First-principles data

Q: What does DFT (r2SCAN) give for Ge (Fd3̄m, #227) (in tension along [221], other stresses relaxed)?
A: The interatomic distance for the most elongated Ge–Ge neighbor pair under 27.5% tensile strain is 3.181 angstrom.